We ran r2SCAN on monoclinic Ba2Ag6InAl intermetallic (C2/m, #12) and found that its bulk resistivity times mean free path along the axis where the product is largest is 29.7 ×10⁻¹⁶ Ω m².